Computed values

Q: What does GGA-PBEsol give for Ho3Zr2Al4 [P63/mcm] (remark: 4f moments left out)?
A: The net magnetic moment μ is 0.00 μB/atom.

Q: What does r²SCAN give for Ni3Zn3Ge4 [Im-3m]?
A: The net magnetic moment μ is 0.00 μB/atom.

Task: estimate the r²SCAN result for LaRhSn [P-62m, #189].
Answer: net magnetic moment μ 0.00 μB/atom

Task: estimate the r²SCAN result for GaMgO6ScTi [R3, #146].
Answer: net magnetic moment μ 0.00 μB/atom

Q: What does r²SCAN give for O7Si2Tl2 [C2/m, #12]?
A: The net magnetic moment μ is 0.00 μB/atom.

Task: estimate the r²SCAN result for Ra2YBiO6 [Fm-3m].
Answer: net magnetic moment μ 0.00 μB/atom

Task: estimate the HSE06 result for Ir2OsP4PtTe4 [P1, #1].
Answer: net magnetic moment μ 0.00 μB/atom

Q: What does HSEsol give for CaHfO2 [R3m, #160]?
A: The net magnetic moment μ is 0.00 μB/atom.

Task: estimate the PBE0 result for ErO5Re [I-4, #82] (remark: 4f moments left out).
Answer: net magnetic moment μ 0.00 μB/atom

Q: What does HSEsol give for BaO4Zn3 [Cmc2_1, #36]?
A: The net magnetic moment μ is 0.00 μB/atom.

Task: estimate the r²SCAN result for SmReCo [Imma] (remark: 4f moments left out).
Answer: net magnetic moment μ 0.00 μB/atom

Task: estimate the HSE06 result for Sc2(CH2O2N)(OCN)(OH)3F [P1].
Answer: net magnetic moment μ 0.00 μB/atom

Q: What does HSE06 give for Cu2GeNiO4 [C2/m, #12]?
A: The net magnetic moment μ is 0.00 μB/atom.

Q: What does r²SCAN give for BaInO6ScW [F-43m, #216]?
A: The net magnetic moment μ is 0.00 μB/atom.

Q: What does r²SCAN give for AlNiSc2 [P4/mmm, #123]?
A: The net magnetic moment μ is 0.00 μB/atom.

Task: estimate the r²SCAN result for Ge4Mo8Sc9Si12Ta3 [Pm, #6].
Answer: net magnetic moment μ 0.00 μB/atom

Task: estimate the r²SCAN result for KNaO6TaW [R-3m, #166].
Answer: net magnetic moment μ 0.00 μB/atom

Task: estimate the HSE06 result for Ba2SrTeO6 [C2/m].
Answer: net magnetic moment μ 0.00 μB/atom

Q: What does r²SCAN give for OS15Sn4Sr12 [I-43m, #217]?
A: The net magnetic moment μ is 0.00 μB/atom.

Q: What does r²SCAN give for AsSeY [Pnma, #62]?
A: The net magnetic moment μ is 0.00 μB/atom.

Q: What does HSE06+D3 give for HfN4Si2 [R-3m, #166]?
A: The net magnetic moment μ is 0.00 μB/atom.

Task: estimate the r²SCAN result for Se3Ta2Zn3 [Pmc2_1, #26].
Answer: net magnetic moment μ 0.00 μB/atom

Task: estimate the r²SCAN result for Al3NiTa2 [R-3m, #166].
Answer: net magnetic moment μ 0.00 μB/atom

Task: estimate the r²SCAN result for Ca4N5Sc3 [R-3m, #166].
Answer: net magnetic moment μ 0.00 μB/atom